Computed values

1. rearranged amorphous Si3N4 with NH2 and NH groups, recoil ejection of NH from the surface, single trajectory, recoil energy 10.53 eV, whole NH group kicked along the outward surface normal, 2 N–Si bonds to the surface, group's N atom 2.12 Å below the topmost atom, 1.16 nm² cell, 0 K: r2SCAN molecular dynamics (remark: a learned potential made the glass) NH kinetic energy perpendicular to the surface at 4.76 fs 8.75 eV, NH kinetic energy perpendicular to the surface at 10.19 fs 5.80 eV, NH kinetic energy perpendicular to the surface at 16.77 fs 3.60 eV, NH kinetic energy perpendicular to the surface at 24.98 fs 2.38 eV, NH kinetic energy perpendicular to the surface at 33.95 fs 1.78 eV, NH kinetic energy perpendicular to the surface at 44.98 fs 1.32 eV